First-principles data

CdZn₃S₂Se₂ (P3m1) by PET-OMAD-S (machine-learned potential) => lowest q = 0 optical phonon frequency ν_opt (minus sign if imaginary) 37.68 cm-1
PtNi₃SiGe₃ (Pm) by GGA-PBE => lowest q = 0 optical phonon frequency ν_opt (minus sign if imaginary) 90.13 cm-1
MgBiSbSe4 (C2/m), +1% uniaxial strain along [100] by GGA-PBE => strain energy 0.349 meV atom⁻¹, stress along the uniaxial loading direction (positive for tension) 0.411 GPa
hcp Al by PET-OMAD-S (machine-learned potential) => G_VRH 19.54 GPa, Young's modulus E in the Hill approximation 54.11 GPa, elastic stiffness c11 119.7 GPa, elastic stiffness c12 61.14 GPa, elastic stiffness c13 53.21 GPa, elastic stiffness c33 128.2 GPa [measured: Al (Fm-3m): shear modulus 27 GPa (291 K), Young's modulus 69 GPa (293 K)]
HfTiN2 (P-6m2) by SevenNet-l3i5 (machine-learned potential) (remark: without LO-TO splitting) => highest Γ-point phonon frequency 739 cm-1
Ca₂Pb₃Sn₃ (P4̄m2), -1.5% isotropic strain within the (001) plane by GGA-PBEsol => strain energy 2.106 meV atom⁻¹, average in-plane normal stress (+ tensile, − compressive) -0.837 GPa
L10 PtNi (P4/mmm) by WC => mean density of states in a window of roughly ±0.4 eV centred on EF 1.737 states/eV per atom
TiO₂ (P3₂21), -2.4% isotropic strain within the (112̄0) plane by GGA-PBEsol => strain perpendicular to the (112̄0) plane -0.969 %
Sc₂Ta₂Al₃GaSi₄ (C2), -2% isotropic strain within the (001) plane by GGA-PBE => longest center-to-vertex distance in the Ga coordination polyhedron 3.354 angstrom, strain perpendicular to the (001) plane 1.294 %
Cd₃SSeTe (P3m1) by GGA-PBEsol => E_f -0.50 eV atom⁻¹
RuFeNiAl (F4̄3m) by GGA-PBE => magnetic moment per atom 1.04 μB/atom
InI, sheet by SCAN => EA 2.54 eV